Calculated properties

Within HSE06, ZrBrCl (space group Pnma) is found to have a theoretical least direct gap of 1.26 eV.
AgSe₂Cl₆ (space group P1̄) was studied in r2SCAN+rVV10, where its theoretical least direct gap equals 0.45 eV.
brownmillerite-type Sr₂MnAlO₅ was studied in HSE06, where its theoretical least direct gap equals 3.04 eV and its density equals 4.78 g/cm³.
Within r2SCAN+U, K5Ni2F11 (space group P4mm) is found to have a theoretical least direct gap of 0.57 eV.
Within HSE06, ordered Na₁.₅Li₀.₅WO₄ (space group R3̄m) is found to have a theoretical least direct gap of 6.80 eV, a density of 5.20 g/cm³ and an energy above competing phases of 29 meV/atom.
Within HSE06, Zr₂SnO₂Se₄ (space group P3̄m1) is found to have a theoretical least direct gap of 1.81 eV.
Within HSE06, Cs2PdClF5 (space group I4mm) is found to have a theoretical least direct gap of 3.65 eV.
CaP₄ (space group P2₁/c) was studied in HSE06, where its theoretical least direct gap equals 1.71 eV.